Compound, Space group, Theory, Result
hexagonal Zn₅Ni, P6̄2m, DFT (r2SCAN), resistivity times mean free path along worst axis 8.90 ×10⁻¹⁶ Ω m²
Ag5Al, P2/m, DFT (r2SCAN), resistivity times mean free path along worst axis 11.6 ×10⁻¹⁶ Ω m²
rhombohedral Zn₂Ni₉Y, R3̄m, DFT (r2SCAN), resistivity times mean free path along worst axis 17.0 ×10⁻¹⁶ Ω m²; spin polarisation of current 26 %
orthorhombic CoLa₂Se, Cmcm, r2SCAN+rVV10, resistivity times mean free path along worst axis 493 ×10⁻¹⁶ Ω m²
orthorhombic Ga₃Pd₂Ba₃, Cmcm, DFT (r2SCAN), resistivity times mean free path along worst axis 44.9 ×10⁻¹⁶ Ω m²
monoclinic ZnRu₂La₆, C2/m, DFT (r2SCAN), resistivity times mean free path along worst axis 23.5 ×10⁻¹⁶ Ω m²
Sc8IrGa2, C2/m, DFT (r2SCAN), resistivity times mean free path along worst axis 97.4 ×10⁻¹⁶ Ω m²
Ba2In2Bi5, P4/mmm, r2SCAN+rVV10, resistivity times mean free path along worst axis 24.8 ×10⁻¹⁶ Ω m²